Computed values

SevenNet-0 (machine-learned potential) gives intermetallic Ti<sub>4</sub>MoCo<sub>5</sub> (space group P4/mmm, tetragonal) an E<sub>form</sub> of -0.31 eV/atom.